compound	symmetry	method	p type limit above valence band [eV]	n type limit below conduction band [eV]
orthorhombic GeS	Pnma	r2SCAN+rVV10 with HSE06 band edges	-0.30	0.60
trigonal CaCu2S2	P-3m1	r2SCAN with HSE06 band edges	-0.57	1.55
CaTi2O4-type MgAl2O4	-	r2SCAN with HSE06 band edges	0.98	2.22
orthorhombic Cd2ZnO3	Imm2	r2SCAN with HSE06 band edges	0.26	-2.49